{"formula": "polar o-phase (Pca21) HfO₂ (101) film with 8 layers of metal ions and vacuum on both sides", "case": "polar axis: c, adsorbate: O as peroxide, atoms added per face per cell: 3, cell area: 36 Å²", "xc": "r2SCAN+rVV10", "remark": "not checked against measurements; it may have no barrier to the lower form; only metastable", "mean bond length in cation layer 1 (counted from the polarization's positive face) [Å]": 2.103, "mean bond length in cation layer 2 (counted from the polarization's positive face) [Å]": 2.119, "mean bond length in cation layer 3 (counted from the polarization's positive face) [Å]": 2.119, "mean bond length in cation layer 4 (counted from the polarization's positive face) [Å]": 2.121, "mean bond length in cation layer 5 (counted from the polarization's positive face) [Å]": 2.114, "mean bond length in cation layer 6 (counted from the polarization's positive face) [Å]": 2.131}